DFT results

Calculations on the (V_Se + H_i) complex in cubic SeZn (charge -1, atom: Se with 4 Zn at 2.43 to 2.86 Å, 3.7 Å from the defect) with r2SCAN ΔSCF (remark: such values missed their lab check, which had only other elements) yield a Se 3d core-level shift (CLS) referenced to the ideal bulk crystal of -0.53 eV, an initial-state contribution to the Se 3d core-level shift relative to the perfect crystal of -0.46 eV and a final-state contribution to the Se 3d core-level shift relative to the perfect crystal of -0.07 eV.